Calculated properties

Q: What does PET-OMat-S (machine-learned potential) give for tetragonal TiTa₂W₅ (I4/mmm, no. 139)?
A: The formation energy is -0.1 eV/atom.

Q: What does DFT (PBEsol) give for MgCdSSe (P3m1) (-1.5% biaxial strain in the (0001) plane)?
A: The volume is 25 Å³/atom.

Task: estimate the DFT (PBEsol) result for rhombohedral CoPdGe₄ (R-3m, no. 166) (-2% biaxial strain in the (0001) plane).
Answer: lowest optical phonon at the zone centre (negative if imaginary) 63.40 cm⁻¹

Q: What does r2SCAN meta-GGA give for Rb2ThBr2I4 (C2/m)?
A: The density is 4.373 g/cm³, the mean distance to the nearest neighbour is 3.088 Å, the lattice constant a is 14.04 Å, the lattice constant b is 8.518 Å, the lattice constant c is 8.571 Å and the β of the conventional cell is 127.5 °.

Task: estimate the optB88-vdW result for trigonal PtPd₂ (P-3m1, no. 164) (+3% biaxial strain in the (0001) plane) (remark: without LO-TO splitting).
Answer: highest zone-center phonon 194 cm-1

Task: estimate the PET-OMat-S (machine-learned potential) result for MgZrNi2 (Fm-3m).
Answer: formation energy -0.3 eV/atom

Q: What does MACE-MPA-0 (machine-learned potential) give for MgPt6Ga (P4/mmm) (remark: without LO-TO splitting)?
A: The highest zone-center phonon is 264 cm-1.

Q: What does HSE06 hybrid DFT give for monoclinic K₂N₂F (C2/m, no. 12)?
A: The density of states within about 0.4 eV of the Fermi level is 0.325 states/eV per atom.

Task: estimate the r²SCAN+rVV10 result for triclinic Au₂Tl₂I₃Br₅ (P1, no. 1) (+1.5% biaxial strain in the (001) plane).
Answer: lowest optical phonon at the zone centre (negative if imaginary) 24.32 cm⁻¹

Task: estimate the TM result for orthorhombic La₂Ir₂Au (Immm, no. 71).
Answer: density of states within about 0.2 eV of the Fermi level 0.698 states/eV per atom

Task: estimate the DFT-LDA result for tetragonal In₄GaP₄As (I-4m2, no. 119) (at 1 GPa).
Answer: volume 24 Å³/atom

Task: estimate the r2SCAN meta-GGA result for hexagonal Sc₃RhIn₃Si₂ (P-62m, no. 189).
Answer: volume 19 Å³/atom

Task: estimate the r2SCAN meta-GGA result for hexagonal BaCdOPo (P6₃mc, no. 186).
Answer: calculated band gap 1.2 eV

Task: estimate the HSE06 hybrid DFT result for Al6Ge5 (R-3c).
Answer: calculated smallest direct gap 1.166 eV

Task: estimate the r2SCAN meta-GGA result for Sc3In2Al2N7 (R-3m) (+1% biaxial strain in the (0001) plane).
Answer: volume 11 Å³/atom

Q: What does DFT (PBEsol) give for monoclinic BeCd₂Te₃ (Cc, no. 9)?
A: The lowest optical phonon at the zone centre (negative if imaginary) is 34.98 cm⁻¹.

Task: estimate the PET-MAD-S 1.6 (machine-learned potential) result for rhombohedral In₅P₃AsSb (R3m, no. 160).
Answer: elastic constant C44 23.30 GPa, Poisson's ratio (Hill average) 0.304, Vickers hardness (empirical estimate) 3.930 GPa, longitudinal speed of sound in a polycrystal 4.245 km/s, transverse speed of sound in a polycrystal 2.251 km/s and elastic Debye temperature 246.9 K

Task: estimate the PET-OMat-S+D3(BJ) (machine-learned potential) result for luzonite-type In₀.₂₅Ga₀.₇₅As.
Answer: formation energy -0.2 eV/atom

Q: What does PET-MAD-S 1.6 (machine-learned potential) give for rhombohedral Be₂Mg₂Se₃Te (R3m, no. 160)?
A: The elastic constant C44 is 15.99 GPa and the Poisson's ratio (Hill average) is 0.300.

Task: estimate the PBEsol+DMFT result for K2NaRhH6 (P-3m1).
Answer: largest lasting moment of a d shell in the paramagnet 0.023 μB and largest instantaneous moment of a d shell 1.047 μB

Task: estimate the B3LYP result for orthorhombic BaSr₂CaO₄ (Cmmm, no. 65) (-2.4% biaxial strain in the (001) plane, other dimensions held).
Answer: calculated smallest direct gap 4.653 eV

Q: What does TASK give for hexagonal LaPdSn (P6₃/mmc, no. 194)?
A: The density of states within about 0.2 eV of the Fermi level is 0.527 states/eV per atom.

Task: estimate the DFT-LDA result for monoclinic Sr₂ZnCd₃Pb₂Si₂ (C2, no. 5).
Answer: density of states within about 0.2 eV of the Fermi level 0.420 states/eV per atom

Task: estimate the BEEF-vdW result for FeIr3 (P4/mmm) (+2.25% biaxial strain in the (001) plane, other dimensions held).
Answer: calculated band gap 0.0 eV